First-principles data

Crystal, Space group, Case, Functional, VBM depth below vacuum [eV]
NaTaOCl4, "C2/m, #12", "freestanding sheet, 1L", rev-vdW-DF2, 7.94
Ag2GeS3(100) slab, "Imm2, #44", slab thickness = 3.8 Å, DFT-r2SCAN, 5.66